Computed values

Compound & Case & Functional & Remark & Dissociation energy into 2 separate interstitial H atoms 3.5 Å into amorphous SiO$_2$ (positive if bound), Fermi level at the valence band maximum of amorphous La$_2$O$_3$ [eV] \\
\hline
an O vacancy with added 2 H near the interface of amorphous La2O3 on amorphous SiO2 & 6.0 Å into the amorphous SiO2 from interface 1 & DFT-HSE06 & one site in one model; the passivant doesn't stay bonded at the defect; includes a wider rearrangement of the stack; an unsure charge correction; not checked against measurements & -1.56 \\